First-principles data

Within r2SCAN+rVV10, a free-standing (0001) film of 12 cation layers cut from α (corundum, R-3c) Al2O3 (indexed on a 4.8 × 4.8 × 13.0 Å cell, bare) (remark: not checked against measurements) is found to have a surface stress along the cell's 4.75 Å edge (positive if tensile) of -4.39 N/m, a surface stress perpendicular to the cell's 4.75 Å edge (positive if tensile) of -4.38 N/m and a magnitude of the shear surface stress along the cell's 4.75 Å edge of 0.00 N/m.
an unsupported 7-cation-layer slab model of the rutile (P42/mnm) SnO$_2$ (001) surface (bare) was studied in r2SCAN+rVV10 (remark: not checked against measurements), where its surface stress along the cell's 4.75 Å edge (positive if tensile) equals 2.78 N/m, its surface stress perpendicular to the cell's 4.75 Å edge (positive if tensile) equals 2.78 N/m and its magnitude of the shear surface stress along the cell's 4.75 Å edge equals 4.19 N/m.